First-principles data

According to DFT-r2SCAN, Ba2HfPbO6 in No. 123 (-2.4% uniaxial strain along [001]) has a computed smallest direct gap of 1.541 eV.
At the DFT-PBEsol level, Ge4ScBi3Te10 in Pm (+1.5% biaxial strain in the (001) plane) (remark: doubtful) shows an energy relative to the unstrained cell of 4.157 meV/atom.
At the DFT (LDA) level, Mn2CoPd in P4/mmm shows a net moment of 2.26 μB/atom.
At the PET-OMat-S+D3(BJ) (machine-learned potential) level, In3GaSe2S2 in No. 156 shows a lowest optical phonon at the zone centre (negative if imaginary) of 19.01 cm⁻¹.
According to DFT-PBEsol, HfTiNbN3 in P-3m1 (+3% uniaxial strain along [0001]) has a volume of 10.5 Å³/atom.
At the rVV10 level, NiCl2 in No. 12 (remark: not the ground state) shows a density of 3.571 g/cm³, a mean distance to the nearest neighbour of 2.420 Å, a lattice constant a of 6.068 Å, a lattice constant b of 3.504 Å, a lattice constant c of 6.017 Å and a β of the conventional cell of 109.6 °. Measurements on NiCl2 (hexagonal, R-3m) find a density of 3.55 g/cm³ (298 K).
According to DFT (LDA), Ca3AsBr3 in No. 221 (on the lattice of Ca3AsCl3) has a shear modulus (Hill average) of 32.55 GPa, a Young's modulus (Hill average) of 82.68 GPa, an elastic constant C11 of 147.1 GPa, an elastic constant C12 of 16.34 GPa and an elastic constant C44 of 19.57 GPa.
At the PBE+U level, Cs2Co2Zn4O7 in No. 136 shows a largest spin moment on one atom of 2.640 μB.
According to PET-MAD-S 1.6 (machine-learned potential), NbTaSi2 in Cmmm (remark: without LO-TO splitting) has a top optical phonon of 387 cm-1.
According to rev-vdW-DF2, ordered Si0.5Ge0.5 in No. 6 (+1% biaxial strain in the (001) plane) has a computed band gap of 0.25 eV. Measurements on Si0.5Ge0.5 (alloy, amorphous) find an optical gap of 1.43 eV (film, hydrogenated a-Si,Ge:H, about 50 at.% Ge, magnetron sputtered, Tauc plot).
According to DFT-PBEsol, La2NiO4 in Fmmm (-1.2% biaxial strain in the (110) plane) has a longest distance from Ni to its first shell of neighbours of 1.915 Å and a strain normal to the (110) plane of 1.403 %.
According to DFT-r2SCAN, Li2HgPb in No. 194 has a volume of 23.3 Å³/atom.
At the PBE+D3 level, BiSb3S6 in No. 160 (remark: without LO-TO splitting) shows a top optical phonon of 278 cm-1.
At the DFT-PBEsol level, KSrNbPO6 in No. 216 shows a volume of 10.7 Å³/atom.
According to DFT-PBEsol, MoGeSi in I4mm (-1.5% biaxial strain in the (001) plane) has a lattice constant a of 3.197 Å, a lattice constant c of 8.069 Å, a density of 7.919 g/cm³, a mean distance to the nearest neighbour of 2.608 Å, a shortest distance from Si to its first shell of neighbours of 2.595 Å and a longest distance from Si to its first shell of neighbours of 2.761 Å.
At the DFT-PBE level, Heusler TaRu2Al in Fm-3m (at 10 GPa) shows a density of states within about 0.2 eV of the Fermi level of 0.035 states/eV per atom.
According to DFT-PBE, SrPbLa4O8 in No. 38 has a lattice constant a of 11.69 Å, a lattice constant b of 3.609 Å, a lattice constant c of 11.95 Å, a density of 6.446 g/cm³ and a mean distance to the nearest neighbour of 2.409 Å.
According to PET-OMAD-S (machine-learned potential), Cd2HgTe3 in No. 21 (+2% biaxial strain in the (001) plane) has a volume of 34.7 Å³/atom.
According to HSE06@PBE, Hf3S4Se2 in No. 164 (+1% biaxial strain in the (0001) plane) has a computed smallest direct gap of 2.341 eV.
At the DFT (LDA) level, IrCuAl2 in No. 65 (remark: without LO-TO splitting) shows a top optical phonon of 416 cm-1.
According to DFT (LDA), TiRu in No. 166 has a density of states within about 0.2 eV of the Fermi level of 0.801 states/eV per atom and a mean Fermi velocity of 5.262 10⁵ m/s.
At the r2SCAN+rVV10 level, ZrSSe in No. 156 shows an energy of formation of -1.72 eV/atom.
At the DFT-PBE level, Pr2Mn3Ge2 in Pmma shows an energy of formation of -0.26 eV/atom.
According to rSCAN, CdMgAsCl in No. 160 (at 1 GPa) has a computed band gap of 0.00 eV.